Simulation summary

compound; case; functional; remark; result
SiO2 (amorphous, dried, strained and exposed Si, free OH: 1.4/nm²); "C atom (in C4H10N; bonded to 2 H, N and C; one of 2 alike) of reacted SiH2(NEt2)2 (split into C4H12NSi (on O) and C4H10N (on Si)), surface concentration Γ = 0.69 nm⁻²"; r2SCAN+rVV10; "one small patch, and a learned potential made the glass; the surface is metastable, as it has a lower form; other products may be lower"; "C-H bond distance 1.09 angstrom; C-N bond distance 1.47 angstrom; internuclear distance of the carbon-carbon bond 1.52 angstrom; vertical position with respect to the top non-H surface atom prior to adsorption 1.0 angstrom"
Sc at the Σ9 symmetric tilt grain boundary with [1-10] tilt axis and (221) habit plane in fcc Cu; A = 0.77 nm² per solute; PBEsol; only its sign in r2SCAN was checked against measurements; Rice-Wang change in cleavage work per impurity atom (negative when embrittling), impurity at its minimum-energy site on either cleaved surface -0.03 eV
a-Si3N4 with 4.3 NH2/nm² and 4.3 NH/nm²; "bis(ethylcyclopentadienyl)ruthenium adsorbed on a full inhibitor layer of butanal (bound by butanal → C4H8O*; 0.9 per nm²), at a gas pressure of 10 Pa, in a 1.16 nm² simulation cell"; transition-state theory on optB88-vdW//r2SCAN+rVV10; "not checked against measurements; one patch of a glass that a learned potential made; the slab has a lower form; with estimated vibrations"; log10(equilibrium coverage) of the molecularly adsorbed species at 250 °C, as a fraction of sites and with reactions neglected -2.8
surface reaction Ru(CH3NC(CH3)NCH2)_ads → Ru_ads + CH3NC(CH3)NCH2_ads on Ru(10-11); -; RPBE//rev-vdW-DF2; an earlier saddle may be higher; activation energy from the adsorbed reactant 0.81 eV
amorphous Al2O3 surface with an OH density of 7.2 nm⁻²; reaction O-H* + Mo(PhEt)2 → O-Mo(PhEt)(PhEt·H)* (Mo(PhEt)2 = bis(ethylbenzene)molybdenum), at a gas pressure of 10 Pa, in a 2.22 nm² simulation cell; transition-state theory on HSE06-D3(BJ)//r2SCAN+rVV10; "r2SCAN+rVV10 missed its lab check on sticking probabilities; a lower path may exist; one patch of a glass that a learned potential made; other bonds change too; the slab has a lower form"; "Ea(from adsorbed state, 250 °C) in the Arrhenius rate law 1.52 eV; log10 of the forward rate constant from the adsorbed state (s⁻¹) at 250 °C -2.7; common logarithm of the rate coefficient for the reverse process (per second) at 250 °C 2.3; log10 of forward reaction events per site per second at 250 °C, disregarding the reverse reaction -5.6"
an isolated pair of neutral Y and Sn atoms; lowest electronic state found, relative to the separate atoms; scalar-relativistic r2SCAN; not checked against measurements; "interaction potential at an internuclear distance of 0.7 Å 978.5 eV; interaction potential at an internuclear distance of 0.8 Å 586.4 eV; interaction potential at an internuclear distance of 0.9 Å 362.3 eV; interaction potential at an internuclear distance of 1 Å 233.3 eV; interaction potential at an internuclear distance of 1.1 Å 155.3 eV; interaction potential at an internuclear distance of 1.2 Å 105.3 eV"
monoclinic HfO2; substitutional Al impurity at the Hf site, charge 0, spin 1/2, about C1 symmetry, nucleus: O with 1 Al at 1.85 Å and 2 Hf at 2.03 to 2.13 Å, 2.65 Å from the atom with the most spin; PBEsol on HSE06 geometries; a lower, rearranged state exists; "¹⁷O isotropic hyperfine coupling constant -6.58 MHz; anisotropic ¹⁷O hyperfine coupling constant b (A∥ = a + 2b) -12.5 MHz; ¹⁷O quadrupole coupling constant -0.86 MHz; ∫(ρ↑ − ρ↓) dV over the atom's Voronoi cell 0.080 electrons"
low-density amorphous InGaZnO4 (5.24 g/cm³); "Zn atom (bonded to 4 O and 1 H; to 5 O without the defect; 2.17 Å from the defect) at an O vacancy holding one H (charge +1; as H on metal; the missing O was bonded to 2 In and 2 Zn; nearest metals In at 2.2 Å, Zn at 2.3 Å, Zn at 3.2 Å, In at 3.3 Å and Ga at 3.5 Å)"; r2SCAN; "such values missed their lab check; a learned potential made the glass; includes a lasting rearrangement of the glass"; "C_Q (e²qQ/h) of ⁶⁷Zn -38.2 MHz; quadrupolar asymmetry parameter ηQ 0.57"
HOBr → OH + Br (gas phase); -; r2SCAN-D4//ωB97X-D3(BJ); not checked against measurements; energy required to break the bond at T = 0 K 2.05 eV
Si2H6(ads) → SiH3SiH2(ads) + H(ads) on tetragonal MoSi2(110) (Mo/Si termination); -; harmonic transition-state theory on RPBE//rev-vdW-DF2; it probably has a faster way to split; log10 of the probability of reaction per surface impingement from the gas at 300 °C -1.0
In2O3 with an amorphous structure; "O atom (bonded to 3 In; 2.67 Å from the defect) at interstitial H (charge +1; as a hydroxyl; nearest metals In at 2.6 Å, In at 2.6 Å, In at 2.7 Å, In at 3.1 Å and In at 3.3 Å)"; r2SCAN; "not checked against measurements; a learned potential made the glass; without the cell's charged background, about 0.2 eV higher per unit of positive charge; with the core hole its sign may differ"; "ΔEB(O 1s, initial state) with respect to the pristine-film O average 0.20 eV; initial-state O 1s core-level shift (CLS) from the same atom's binding energy in the pristine structure 0.07 eV"
gas-phase reaction HfI4 + Si(O)(OSiH3)2 → Hf(OSiI(OSiH3)2)I3; "second reactant: a molecular model of a silanone, which is an Si=O; surface modeled: silica"; ωB97X-D3(BJ); -; "hafnium–iodine distance across the broken bond in the product 4.66 angstrom; Hf–I Mayer bond order in the product (broken bond) 0.00; Hf–O internuclear separation for the product's new bond 1.90 angstrom; Mayer bond order (MBO) of the newly formed Hf–O bond in the product 1.10; Si–I internuclear separation for the product's new bond 2.41 angstrom; Mayer bond order (MBO) of the newly formed Si–I bond in the product 1.12"
surface dissociation step CoI2* + * → CoI* + I* on Co/Si-terminated CoSi(100); -; rev-vdW-DF2; this method missed its lab check; activation energy from the adsorbed reactant 0.71 eV
fluorinated m-ZrO2(-111), F areal density 18.0 × 10¹⁴ cm⁻²; ligand transfer F* + Ga(NMe2)3 → NMe2* + GaF(NMe2)2, which hands NMe2 to a top Zr atom (originally bonded to 5 F and 3 O), 1.33 nm² slab cell; r2SCAN+rVV10; "this method missed its lab check on barriers; a higher saddle may lie on the way; a lower path may exist; the starting site has a lower form; the surface is metastable, as it has a lower form"; "Ea from the adsorbed state 0.64 eV; ΔETS (relative to the separated reactants) -0.51 eV; activation energy of the reverse reaction, measured from the adsorbed products 0.72 eV; max_(i<j) (Ej − Ei) along the reaction path, including desorption 1.63 eV"
aqueous conversion of [Mg(NH2OH)(H2O)5]²⁺ (octahedral, singlet, ligand bound by 1 O on N, protonated at amine N) to [Mg(NH2OH)(H2O)5]²⁺ (octahedral, singlet, ligand bound by 1 amine N, protonated at O on N); ligand, in any protonation state: hydroxylamine; ωB97M-V/SMD//B3LYP-D4 with no outer waters; not checked against measurements; ΔG⦵ at 25 °C -3.1 kJ mol⁻¹
GaP; Ga interstitial, charge +1, atom: P with 5 Ga at 2.37 to 2.75 Å, 2.8 Å from the defect; r2SCAN; -; "P Bader charge q (ground state) -0.81 e; Δq_Bader(P) relative to the pristine bulk -0.01 e"